Calculated properties

Within LDA, InAl7N2As6 [Pmm2] (remark: doubtful: it includes the strain energy of another functional's geometry) is found to have an energy of formation of -0.5 eV/atom.
Within r2SCAN, Mg3Y3PtAuAl [P-6] (remark: doubtful) is found to have a density of states within about 0.2 eV of the Fermi level of 0.697 states/eV per atom.
Within HSE06, BaMgAg5P2 [P4/mmm] (remark: doubtful: it includes the strain energy of another functional's geometry) is found to have an energy of formation of -0.3 eV/atom.
thortveitite (scandium disilicate) [C2/m] (at 3 GPa) was studied in PBEsol, where its mean electron mass equals 1.87 m_e.